Calculated properties

compound, space group, system, method, formation energy E_f [eV]
Mo2SbS2, P2_1/m, "neutral sulfur monovacancy (V_S), Wyckoff 2e, x = 0.74, y = 0.25, z = 0.01, sulfur-rich growth conditions", DFT (r2SCAN), 3.2
BaIn2(P2O7)2, C2/c, "neutral phosphorus monovacancy (V_P), 8f position, fractional coordinates 0.22, 0.04, 0.3, phosphorus-rich environment", DFT (r2SCAN), 11.2
BaAg2GeS4, I-42m, "neutral silver monovacancy (V_Ag), μ_Ag at the Ag-rich limit", DFT (r2SCAN), 0.3
Ba3MgNb2O9, P-3m1, "neutral Nb vacancy, Nb-rich", DFT (r2SCAN), 14.4
tantalum oxynitride, C2/m, "neutral tantalum monovacancy (V_Ta), 4i site at (0.19, 0, 0.8), Ta-rich conditions", DFT (r2SCAN), 9.6
sigma-Ta2Al, P4_2/mnm, "neutral tantalum monovacancy (V_Ta), 8j site at (0.18, 0.18, 0.25), Ta-rich conditions", DFT (r2SCAN), 3.0
CaPtSi, P2_13, "neutral calcium monovacancy (V_Ca), μ_Ca at the Ca-rich limit", DFT (r2SCAN), 3.4
Cs2CaF4, I4/mmm, "neutral Ca vacancy, Ca-rich", DFT (r2SCAN), 13.9
Tm2Pt, Pnma, "neutral Pt vacancy, Pt-rich", DFT (r2SCAN), 4.2
LuTa7O19, P-6c2, "neutral oxygen monovacancy (V_O), Wyckoff site 4h, x = 1/3, y = 2/3, z = 0.17, O-rich growth", DFT (r2SCAN), 4.7
Ca2MgZn5, Cmcm, "neutral magnesium monovacancy (V_Mg), μ_Mg at the Mg-rich limit", DFT (r2SCAN), 0.4
Zr3N4, Pnma, "neutral N vacancy, site 4c at 0.4 0.25 0.97, N-rich", DFT (r2SCAN), 2.9